Calculated properties

Calculations on a Ni interstitial in α-gallium nitride (neutral) with PBEsol (partly with r2SCAN force constants) + T-matrix (remark: not checked against measurements; rough, as an atom is too loosely held to be harmonic) yield a frequency of the lowest phonon-scattering resonance, sharp or broad, determined from scattering phase shifts of 0.087 THz.

Calculations on a Fe interstitial in bixbyite indium oxide (charge +3, 5 unpaired electrons) with r2SCAN + T-matrix (remark: not checked against measurements; the defect's scattering is probably a little low; a charged defect's resonance can depend on the cell's size; leaves out scattering by the defect's spin or reorientation) yield a frequency of the lowest phonon-scattering resonance, sharp or broad, determined from scattering phase shifts of 1.3 THz.

With PBEsol (partly with r2SCAN force constants) + T-matrix, we obtain for Ru on C's site in 4H-SiC in P63mc (4H polytype, quasi-cubic (k) C site, neutral) (remark: not checked against measurements; from a small supercell, whose images affect the defect strongly) a frequency of the lowest phonon-scattering resonance, sharp or broad, determined from scattering phase shifts of 1.9 THz.

With HSE06 (partly with r2SCAN force constants) + T-matrix, we obtain for Fe on In's site in zinc-blende InAs in F-43m (neutral, 5 unpaired electrons) (remark: not checked against measurements; leaves out scattering by the defect's spin or reorientation) a frequency of the lowest phonon-scattering resonance, sharp or broad, determined from scattering phase shifts of 2.0 THz.